Calculated properties

Formula; Space group; System; Theory; Remark; Result
Mo((CH3)3CN)2(N(CH3)2)2 adsorbed on Si-terminated Mo5Si3(110); -; -; RPBE//rev-vdW-DF2; "the same calculation in rev-vdW-DF2 missed its lab check; some starts fell apart, so it may be short-lived"; "adsorption energy (negative if bound) 0.24 eV; formation energy (against Mo(s), CH4(g), NH3(g) and H2(g)) 13.23 eV"
Ruddlesden-Popper Sr2TiO4 with 2 La for Sr and 2 Al for Ti in 4 formula units; -; lowest arrangement found, stress-free, space group Pmma, the ideal Ruddlesden-Popper cell's axes a ≤ b; PBEsol on r2SCAN+rVV10 geometries; this method missed its lab check; "optical permittivity along a 4.58; optical permittivity along b 4.58; optical permittivity along c 4.57"
adsorbed SiHSiH on Ru(10-15); -; -; r2SCAN+rVV10//rev-vdW-DF2; "the same calculation in rev-vdW-DF2 missed its lab check; an adsorbate has partly split"; formation energy (against SiH4(g) and H2(g)) -5.32 eV
AlMe2Cl on clean Cu(110); -; molecularly adsorbed at 0.93 per nm²; r2SCAN+rVV10; -; "deformation energy of the surface 0.12 eV; deformation energy of the adsorbate 1.59 eV; interaction energy of the deformed adsorbate and surface -3.73 eV; nonlocal dispersion term of the adsorption energy -0.52 eV"
O-deficient site (V_O) with 2 H added, close to the a-HfO2/a-In2O3 interface; -; 0.6 Å from interface 1 on the amorphous In2O3 side; r2SCAN meta-GGA; "one site in one model; one charge is only metastable; the glass itself may hold the carrier; the passivant doesn't stay bonded at the defect; includes a wider rearrangement of the stack; the same calculation in HSE06 missed its lab check"; transition level above valence band of amorphous In2O3 (+4/+2) 2.08 eV
OsSi; Pm-3m; Si on Os's site; r2SCAN + defect scattering theory; "not checked against measurements; spin-orbit coupling would change it"; residual resistivity in the dilute limit 10.8 μΩ cm per at.%
D0a MoNi3; -; r2SCAN-optimized geometry with lattice parameters a < c < b; r2SCAN + Boltzmann transport with a constant mean free path; "this method missed its lab check; so anisotropic that a polycrystal's value can lie far from the mean"; "apparent carrier density from the size of the mean Hall coefficient at 295 K 9.06 ×10²² cm⁻³; Hall mobility at 295 K per nm of mean free path 0.667 cm²/(V s)"
InHI⁺ + I + 2e⁻ channel in electron ionization of gaseous InHI2; -; -; B2GP-PLYP-D3(BJ)//ωB97X-D3(BJ); not checked against measurements; thermochemical threshold energy at 0 K 9.84 eV